Computed values

We ran r²SCAN on Ba2Pd12Si7 (space group P-6) and found that its closest Pd–Si contact distance is 2.35 angstrom and its closest Ba–Si contact distance is 3.24 angstrom.
When EuZrS3 (space group Pnma) is calculated with r²SCAN, the elastic stiffness constant C44 is 39.8 GPa, the elastic stiffness constant C55 is 31.8 GPa and the elastic stiffness constant C66 is 54.4 GPa.
We ran HSE06 on ordered Mg0.5Zn0.5O (space group Pna2_1) and found that its theoretical band gap E_g is 3.89 eV. In experiments on Mg0.5Zn0.5O (alloy), the band gap is 4.5 eV (film, metastable solid solution).
We ran r²SCAN on Ga6HfY (space group P4/mmm) and found that its imaginary part of the interband dielectric function at 3 eV is 16 and its imaginary part of the interband dielectric function at 5 eV is 8.2.
When SnNaK2As2 (space group Ibam) is calculated with r²SCAN+rVV10, the reflectance at a wavelength of 450 nm is 30 %, the reflectance at a wavelength of 550 nm is 25 %, the reflectance at a wavelength of 633 nm is 37 % and the reflectance at a wavelength of 650 nm is 37 %.
We ran r²SCAN+rVV10 on BaK2SbF (space group P4/mmm) and found that its E_f is -1.81 eV per atom.
When CsSi3O7H (space group P2_12_12_1) is calculated with r²SCAN, the distance to the convex hull is 0.0 meV atom⁻¹, the cohesive energy per atom is 5.77 eV per atom and the D_calc is 3.04 g cm⁻³.
When C14H24AuKN2O6S2 (space group P-1) is calculated with HSE06, the theoretical band gap E_g is 4.77 eV.